DFT results

compound & symmetry & case & method & lowest zone-center optical phonon frequency (negative if imaginary) [1/cm] \\
\hline
RhIn2 & Cmc21, no. 36 & ε_[001] = -1.5%, uniaxial & DFT-HSE06 & 31.84 \\
Ir3Cu & Pmmm & - & DFT-HSE06 & 108.2 \\
MnPd2Ga & Fm-3m, no. 225 & - & optPBE-vdW & 115.2 \\
Cu2Te2Se & C2/m, no. 12 & lattice fixed to that of Ag2Te2Se & PET-MAD-S 1.6 (machine-learned potential) & -104.2 \\